Computed values

substitutional H on an O site (H_O) in low-density amorphous InGaZnO4 (5.53 g/cm³), average over sites | DD-PBE0 + transition-state theory with r2SCAN prefactors (remark: a learned potential made the glass; not checked against measurements) | log10(rate/s⁻¹) at T = 100 °C, hydroxyl formation from H bound to metal, lowest-barrier hop, defect charge +1: -1.8 | log10(rate/s⁻¹) at T = 250 °C, hydroxyl formation from H bound to metal, lowest-barrier hop, defect charge +1: 2.5 | log10(rate/s⁻¹) at T = 400 °C, hydroxyl formation from H bound to metal, lowest-barrier hop, defect charge +1: 4.9